First-principles data

TASK predicts that an O vacancy with added S near the interface of amorphous Al2O3 on β-Ga2O3(-201) (1.1 Å deep in a-Al2O3, measured from interface 1) (remark: one site in one model; shallow levels aren't counted; the passivant doesn't stay bonded at the defect; includes a wider rearrangement of the stack; a more oxidized form may be more stable; its depth differs with its charge) has a stable charge state at EF = VBM of β-Ga2O3 of 6 e and a stable charge state q for EF at conduction-band minimum of β-Ga2O3 of 0.00 e.
r2SCAN meta-GGA gives Sn on Ga's site with added H near the interface of amorphous SiO2 on β-Ga2O3(-201) (2.6 Å into β-Ga2O3 from interface 1) (remark: one site in one model; shallow levels aren't counted; includes a wider rearrangement of the stack) a stable charge state at EF = VBM of β-Ga2O3 of 2 e and a stable charge state q for EF at conduction-band minimum of β-Ga2O3 of 0.00 e.